At the PBE+D3(BJ) level, CdCl2 [R-3m] (+1% uniaxial strain along [11-20]) shows an E_strain of 0.247 meV/atom and a uniaxial normal stress (compression negative) of 0.414 GPa.

At the LDA level, trigonal SnSTe [P3m1] (at 6 GPa) shows a density of states within about 0.4 eV of the Fermi energy of 0.413 states/eV per atom.

At the PBE level, orthorhombic yttrium manganese germanide (YMnGe₃) [Cmmm] shows a ΔEf of -0.35 eV per atom.

According to PBE+U, Sr3FeNiO6 [R-3c] has a volume of 13.3 Å³ per atom.